First-principles data

| Compound | Space group | Method | Result | observed |
|---|---|---|---|---|
| wurtzite GaAs | P63mc | PBE+D3(BJ) | bulk modulus B 67 GPa | GaAs (phase not stated): bulk modulus 76.9 GPa (77 K) |
| epsilon-GaTe | - | LDA | Voigt–Reuss–Hill shear modulus 17.25 GPa; modulus of elasticity (Hill average) 42.82 GPa; single-crystal elastic constant C11 80.34 GPa; single-crystal elastic constant C12 23.32 GPa; single-crystal elastic constant C13 11.83 GPa | - |
| GaB<sub>6</sub>As<sub>5</sub>Sb<sub>2</sub> | R3m, No. 160 | PBEsol | DOS within ~0.4 eV of E<sub>F</sub> 0.047 states/eV per atom | - |
| BePbSSe | P3m1, No. 156 | PET-OMAD-S (machine-learned potential) | single-crystal elastic constant C11 73.41 GPa; single-crystal elastic constant C12 27.01 GPa; single-crystal elastic constant C13 20.37 GPa; single-crystal elastic constant C33 61.51 GPa; single-crystal elastic constant C44 -17.29 GPa | - |